Simulation summary

- dimerized H3CO–Si(O)(O)–O–Si–F surface: r²SCAN ΔSCF with a full core hole Si 2p shift of the right atom 1.98 eV
- H–Si(μ-S)Si–CCH surface dimer (strain ε = +1%): Quantum ESPRESSO (PBE, equivalent core) Si 2p shift of the right atom 1.06 eV
- NC–Si(O)(O)–S–Si–OH dimer on a surface strained by +0.5%: VASP (PBE, initial state) Si 2p shift of the right atom 0.70 eV
- Br–Si(μ-O)Si–F surface dimer: VASP (PBE, half hole) Si 2p shift of the right atom 1.91 eV
- F–Si(NH)–O–Si–F dimer structure strained to +0.5%: r²SCAN ΔSCF with a full core hole Si 2p shift of the right atom 1.87 eV
- oxygen-bridged dimer F-Si(O)-O-Si-NH2 strained by +2%: VASP (PBE, half hole) Si 2p shift of the right atom 1.36 eV
- H3CO-Si(O)-Si-H dimer configuration: VASP (PBE, initial state) Si 2p shift of the right atom -0.13 eV
- NC-Si-CH2-Si-NH2 dimer configuration (strain ε = −2%): VASP (PBE, half hole) Si 2p shift of the right atom 0.65 eV
- H2N-Si-NH-Si-F dimer configuration: VASP (PBE, initial state) Si 2p shift of the right atom 0.95 eV
- surface of HO–Si–CH2–Si–H dimers at an applied strain of +1.5%: VASP (PBE, half hole) Si 2p shift of the right atom 0.66 eV
- HO–Si–Si–NH2 dimers: VASP (PBE, initial state) Si 2p shift of the right atom 0.27 eV
- H–Si(O)–Si–F dimers at +0.5% strain: VASP (PBE, half hole) Si 2p shift of the right atom 0.86 eV
- Cl–Si–CH2–Si–Br dimers at +1% strain: VASP (PBE, half hole) Si 2p shift of the right atom 0.51 eV
- H3CO–Si–Si–F dimers: r²SCAN ΔSCF with a full core hole Si 2p shift of the right atom 0.92 eV
- HS–Si(O)–Si–F surface dimer at +2% strain: VASP (PBE, half hole) Si 2p shift of the right atom 0.92 eV
- F–Si(NH)–CH2–Si–F dimer structure (ε = +0.5%): VASP (PBE, initial state) Si 2p shift of the right atom 0.69 eV
- +1% strained surface with F-Si(O)-O-Si(CH2)-CH3 dimers: VASP (PBE, half hole) Si 2p shift of the right atom 1.02 eV
- surface with F–Si(O)–S–Si–H dimers subjected to +1% strain: VASP (PBE, initial state) Si 2p shift of the right atom 0.13 eV
- surface terminated by H2N–Si–CH2–Si(O)–Cl dimers: Quantum ESPRESSO (PBE, equivalent core) Si 2p shift of the right atom 1.75 eV
- Cl–Si(O)–Si–Br dimers: VASP (PBE, initial state) Si 2p shift of the right atom 0.47 eV
- surface with H–Si(O)(O)–O–Si–F dimers subjected to +0.5% strain: VASP (PBE, half hole) Si 2p shift of the right atom 2.11 eV
- F–Si(NH)–NH–Si–F dimers at +0.5% strain: VASP (PBE, initial state) Si 2p shift of the right atom 0.89 eV
- F–Si–Si(O)–H surface dimer (ε = +1%): r²SCAN ΔSCF with a full core hole Si 2p shift of the right atom 0.61 eV
- +2%-strained surface terminated by HS–Si–Si(CH2)–CH3 dimers: r²SCAN ΔSCF with a full core hole Si 2p shift of the right atom 0.32 eV
- +1%-strained surface terminated by HO–Si–Si(O)–CN dimers: r²SCAN ΔSCF with a full core hole Si 2p shift of the right atom 0.94 eV
- dimerized surface (F-Si(O)(O)-O-Si-Cl): Quantum ESPRESSO (PBE, equivalent core) Si 2p shift of the right atom 1.81 eV
- +1.5% strained Si surface made up of F-Si-Si-Br dimers: r²SCAN ΔSCF with a full core hole Si 2p shift of the right atom 0.65 eV
- F–Si(CH2)–NH–Si–Cl dimers at +1.5% strain: r²SCAN ΔSCF with a full core hole Si 2p shift of the right atom 1.53 eV
- H3CO–Si–Si–CH3 surface dimer under +1% strain: VASP (PBE, half hole) Si 2p shift of the right atom 0.31 eV
- Br–Si–NH–Si–F surface dimer (ε = +2%): Quantum ESPRESSO (PBE, equivalent core) Si 2p shift of the right atom 1.56 eV
- surface of NC–Si(O)–NH–Si–CCH dimers strained by +1%: r²SCAN ΔSCF with a full core hole Si 2p shift of the right atom 1.02 eV
- H–Si(NH)–Si–NH2 dimers at +1% strain: Quantum ESPRESSO (PBE, equivalent core) Si 2p shift of the right atom 0.42 eV